First-principles data

An In atom (neighbours O at 2.08, 2.08, 2.20, 2.23, 2.29 and 2.50 Å; nearest metal Ga at 3.03 Å; 3.99 Å from the defect) at interstitial H (charge 0; as H on metal; nearest metals Zn at 1.8 Å, Ga at 2.2 Å, In at 2.5 Å, Ga at 3.2 Å and Ga at 3.4 Å) in amorphous indium gallium zinc oxide with an atomic ratio of In:Ga:Zn = 2:3:1 was studied in HSE06 on r2SCAN geometries (remark: a learned potential made the glass; the structure isn't a minimum in HSE06; this form is never the stable one in HSE06), where its net s spin on the atom (in its PAW sphere) equals -0.001 electrons, its net p spin on the atom (in its PAW sphere) equals 0.002 electrons and its net d spin on the atom (in its PAW sphere) equals 0.004 electrons.

Within DFT-r2SCAN, an O atom (neighbours Zn at 1.95 Å (which has 4 O), Zn at 1.98 Å (5 O), In at 2.16 Å (6 O), Zn at 2.17 Å (5 O); H at 2.28 Å; 2.28 Å from the defect) at interstitial H (charge 0; as H on metal; nearest metals Zn at 1.7 Å, Zn at 2.3 Å, In at 2.7 Å, Ga at 2.7 Å and Zn at 3.0 Å) in amorphous indium gallium zinc oxide with an atomic ratio of In:Ga:Zn = 1:1:2 (remark: a learned potential made the glass; this form is never the stable one in HSE06) is found to have a net s spin on the atom (in its PAW sphere) of 0.005 electrons and a net p spin on the atom (in its PAW sphere) of 0.149 electrons.

Within DFT-r2SCAN, an O atom (neighbours Zn at 1.92 Å (which has 4 O), Zn at 2.08 Å (5 O), Zn at 2.14 Å (5 O), In at 2.19 Å (6 O); 2.4 Å from the defect) at interstitial H (charge 0; as H on metal; nearest metals Zn at 1.8 Å, Zn at 1.8 Å, Zn at 1.8 Å, In at 2.9 Å and Zn at 3.3 Å) in amorphous indium gallium zinc oxide with an atomic ratio of In:Ga:Zn = 5:1:6 (remark: a learned potential made the glass; the structure isn't a minimum in HSE06; this form is never the stable one in HSE06) is found to have a net s spin on the atom (in its PAW sphere) of 0.003 electrons and a net p spin on the atom (in its PAW sphere) of 0.109 electrons.

A Zn atom (neighbours O at 1.88, 1.90, 1.94 and 2.22 Å; H at 1.85 Å; nearest metal Zn at 2.88 Å; 1.85 Å from the defect) at interstitial H (charge 0; as H on metal; nearest metals Zn at 1.8 Å, Zn at 1.8 Å, In at 3.6 Å, In at 3.6 Å and Zn at 3.6 Å) in amorphous ternary oxide containing indium and zinc in a mole ratio of 1 to 1 was studied in DFT-r2SCAN (remark: a learned potential made the glass; this form is never the stable one in HSE06), where its net s spin on the atom (in its PAW sphere) equals -0.010 electrons, its net p spin on the atom (in its PAW sphere) equals 0.001 electrons and its net d spin on the atom (in its PAW sphere) equals 0.061 electrons.

An In atom (neighbours O at 2.07, 2.14, 2.15, 2.16 and 2.22 Å; nearest metal Ga at 2.93 Å; 5.01 Å from the defect) at an O vacancy (charge +1; the missing O was bonded to 3 In and 1 Zn; nearest metals In at 2.0 Å, Zn at 2.1 Å, In at 2.2 Å, In at 2.6 Å and Zn at 3.6 Å) in amorphous In-Ga-Zn oxide (In:Ga:Zn = 2:1:2) was studied in DFT-r2SCAN (remark: a learned potential made the glass; this form is never the stable one in HSE06), where its net s spin on the atom (in its PAW sphere) equals 0.002 electrons, its net p spin on the atom (in its PAW sphere) equals 0.000 electrons and its net d spin on the atom (in its PAW sphere) equals 0.000 electrons.

Within DFT-r2SCAN, an O atom (neighbours Ga at 1.81 Å (which has 3 O), Ga at 2.01 Å (5 O), Ga at 2.11 Å (5 O); 3.0 Å from the defect) at an O vacancy holding one H (charge 0; as H on metal; the missing O was bonded to 3 Ga; nearest metals Ga at 1.3 Å, Ga at 1.7 Å, Ga at 2.8 Å, Ga at 3.3 Å and Ga at 3.5 Å) in amorphous ternary oxide containing gallium and zinc in a mole ratio of 5 to 1 (remark: a learned potential made the glass; this form is never the stable one in HSE06) is found to have a net s spin on the atom (in its PAW sphere) of 0.004 electrons and a net p spin on the atom (in its PAW sphere) of 0.051 electrons.

An H atom (neighbours Zn at 1.68 Å (which has 5 O); nearest O at 2.38 and 2.49 Å) with the most spin in its sphere at interstitial H (charge 0; as H on metal; nearest metals Zn at 1.7 Å, Zn at 2.4 Å, Ga at 2.6 Å, Zn at 2.9 Å and Ga at 3.0 Å) in amorphous ternary oxide containing gallium and zinc in a mole ratio of 1 to 1 was studied in HSE06 on r2SCAN geometries (remark: a learned potential made the glass; this form is never the stable one in HSE06), where its net s spin on the atom (in its PAW sphere) equals 0.264 electrons.

An O atom (neighbours Zn at 1.92 Å (which has 3 O), Zn at 1.93 Å (4 O), Zn at 1.96 Å (4 O), Zn at 2.05 Å (5 O); 3.56 Å from the defect) at an O vacancy (charge +1; the missing O was bonded to 1 Ga and 3 Zn; nearest metals Zn at 2.0 Å, Zn at 2.1 Å, Zn at 2.3 Å, Zn at 3.0 Å and Ga at 3.0 Å) in amorphous Ga-Zn oxide (Ga:Zn = 1:2) was studied in HSE06 on r2SCAN geometries (remark: a learned potential made the glass; this form is never the stable one in HSE06), where its net s spin on the atom (in its PAW sphere) equals 0.004 electrons and its net p spin on the atom (in its PAW sphere) equals 0.042 electrons.

A Zn atom (neighbours O at 1.91, 1.92 and 2.01 Å; nearest metal Zn at 3.01 Å; 2.0 Å from the defect) at an O vacancy (charge +1; the missing O was bonded to 1 In and 3 Zn; nearest metals Zn at 1.8 Å, Zn at 2.0 Å, Zn at 2.4 Å, In at 2.6 Å and Zn at 3.1 Å) in amorphous ternary oxide containing indium and zinc in a mole ratio of 1 to 3 was studied in HSE06 on r2SCAN geometries (remark: a learned potential made the glass; it may ionize in a larger cell; this form is never the stable one in HSE06), where its net s spin on the atom (in its PAW sphere) equals 0.034 electrons, its net p spin on the atom (in its PAW sphere) equals 0.038 electrons and its net d spin on the atom (in its PAW sphere) equals 0.007 electrons.

A Zn atom (neighbours O at 1.93, 2.06, 2.18 and 2.30 Å; H at 1.78 Å; nearest metal Zn at 2.82 Å; 1.78 Å from the defect) at an O vacancy holding one H (charge 0; as H on metal; the missing O was bonded to 1 Ga and 2 Zn; nearest metals Ga at 1.8 Å, Zn at 1.9 Å, Zn at 2.1 Å, Zn at 2.8 Å and Zn at 3.8 Å) in underdense amorphous InGaZnO4 of density 5.24 g/cm³ was studied in HSE06 on r2SCAN geometries (remark: a learned potential made the glass; it may ionize in a larger cell; this form is never the stable one in HSE06), where its net s spin on the atom (in its PAW sphere) equals 0.012 electrons, its net p spin on the atom (in its PAW sphere) equals 0.010 electrons and its net d spin on the atom (in its PAW sphere) equals 0.005 electrons.

Within DFT-r2SCAN, an O atom (neighbours Zn at 1.93 Å (which has 4 O), In at 2.09 Å (5 O), In at 2.13 Å (4 O), Zn at 2.35 Å (5 O); 3.63 Å from the defect) at an O vacancy holding one H (charge 0; as H on metal; the missing O was bonded to 2 In and 1 Zn; nearest metals In at 2.3 Å, Zn at 2.5 Å, Zn at 2.6 Å, In at 2.7 Å and In at 2.8 Å) in amorphous In-Zn oxide (In:Zn = 1:5) (remark: a learned potential made the glass; the structure isn't a minimum in HSE06; this form is never the stable one in HSE06) is found to have a net s spin on the atom (in its PAW sphere) of 0.005 electrons and a net p spin on the atom (in its PAW sphere) of 0.050 electrons.

Within DFT-r2SCAN, an O atom (neighbours Ga at 1.89 Å (which has 3 O), Ga at 1.93 Å (5 O), Ga at 1.94 Å (4 O); 3.05 Å from the defect) at an O vacancy (charge +1; the missing O was bonded to 3 Ga; nearest metals Ga at 1.8 Å, Ga at 2.5 Å, Ga at 2.7 Å, In at 3.0 Å and Ga at 3.3 Å) in amorphous ternary oxide containing indium and gallium in a mole ratio of 1 to 1 (remark: a learned potential made the glass; it may ionize in a larger cell; this form is never the stable one in HSE06) is found to have a net s spin on the atom (in its PAW sphere) of 0.008 electrons and a net p spin on the atom (in its PAW sphere) of 0.034 electrons.